[PET-OMAD-S (machine-learned potential)] La3AuZn2 (P4/mmm) (remark: doubtful: it relaxed to a cell whose proportions differ from the given one's by over 8%): bulk modulus = 55 GPa
[GGA-PBEsol] CaCoGa4 (Pmma, No. 51): bulk modulus = 81 GPa
[GGA-PBEsol] Zr2N2O (I4/mmm): bulk modulus = 157 GPa
[rVV10] Sn2GeS2Se4 (C2/m, No. 12): bulk modulus = 37 GPa
[PET-OMat-S (machine-learned potential)] CuAgHgSiS4 (Pc, No. 7): bulk modulus = 62 GPa
[GGA-PBEsol] Ga7N2P5 (I-4m2, No. 119): bulk modulus = 102 GPa
[GGA-PBEsol] MnFeCoPt (P4mm): bulk modulus = 178 GPa
[HSE06] ordered Ta0.5Nb0.5Pd3 (P-6m2, No. 187): bulk modulus = 221 GPa
[vdW-DF2] Na2LaYTe2S2 (P2/m): bulk modulus = 30 GPa
[r²SCAN] ordered Mo2.5W0.5Si (P-4m2, No. 115): bulk modulus = 270 GPa
[GGA-PBEsol] RbGeVCl6 (P312, No. 149): bulk modulus = 18 GPa
[GGA-PBEsol] Nb4GaGe (P4/mcc, No. 124): bulk modulus = 188 GPa
[GGA-PBEsol] ordered CsCaAs0.5Sb0.5 (P4mm, No. 99): bulk modulus = 20 GPa
[PET-MAD-S 1.6 (machine-learned potential)] ordered Mg3In0.5Al0.5 (P4/mmm, No. 123): bulk modulus = 44 GPa
[PET-OMAD-S (machine-learned potential)] Ta4Cu3 (P6/mmm, No. 191): bulk modulus = 184 GPa
[PET-OMat-S (machine-learned potential)] FeCo4Ni (P3m1, No. 156): bulk modulus = 141 GPa
[MACE-MPA-0 (machine-learned potential)] NiTeS2 (R-3m, No. 166): bulk modulus = 65 GPa
[PET-OMAD-S (machine-learned potential)] LaAl (Cmcm): bulk modulus = 54 GPa
[PET-OMat-S (machine-learned potential)] Au3InBi2 (Cmcm, No. 63): bulk modulus = 68 GPa
[PET-OMat-S (machine-learned potential)] ordered LaCuAs0.5P0.5 (C2/m, No. 12): bulk modulus = 90 GPa
[r²SCAN] La2SnPbO2 (P4mm, No. 99): bulk modulus = 63 GPa
[PET-OMat-S (machine-learned potential)] Mg4Pt2PdAg (R-3m, No. 166): bulk modulus = 96 GPa
[SOGGA] Li4V4Os4SnPb3 (P-43m): bulk modulus = 170 GPa
[HSE06] zirconium germanate (ZrGeO4) (I4_1/amd, No. 141): bulk modulus = 215 GPa; vs experimental value: ZrGeO4 (I41/a): bulk modulus = 238 GPa
[LDA] Hf2TiS4Se2 (P-3m1, No. 164): bulk modulus = 48 GPa
[PET-OMAD-S (machine-learned potential)] TaAg3Pt5 (Imm2): bulk modulus = 205 GPa
[PET-OMat-S (machine-learned potential)] ordered AlP0.4Sb0.6 (Imm2, No. 44): bulk modulus = 59 GPa
[PET-MAD-S 1.6+D3(BJ) (machine-learned potential)] gamma-H4NBr (P4/nmm): bulk modulus = 18 GPa; vs experimental value: H4NBr (solid, Pm-3m): bulk modulus = 16.6 GPa
[PET-OMat-S (machine-learned potential)] ordered K2LiAs0.5Sb0.5 (Amm2, No. 38): bulk modulus = 15 GPa
[SevenNet-0 (machine-learned potential)] Pd5Cu2Sb (I4/mmm) (remark: doubtful: it relaxed to a cell whose proportions differ from the given one's by over 8%): bulk modulus = 162 GPa
[PET-OMat-S (machine-learned potential)] LaPdGeP (P4/nmm, No. 129): bulk modulus = 80 GPa
[EAM (force field)] NiCu3Al6 (P3m1, No. 156): bulk modulus = 88 GPa